- monoclinic gallium oxide, Ga-site Sb, octahedral Ga site, neutral charge state, defect concentration 1 × 10²⁰ cm⁻³, directionally averaged: HSE06 (partly with r2SCAN force constants) + T-matrix and Boltzmann transport (remark: the same calculation in r2SCAN missed its lab check) lattice thermal conductivity at room temperature with a boundary scattering length of 20 nm 4.85 W/m-K, lattice thermal conductivity at room temperature with a boundary scattering length of 100 nm 7.18 W/m-K, lattice thermal conductivity at room temperature with a boundary scattering length of 1000 nm 10.3 W/m-K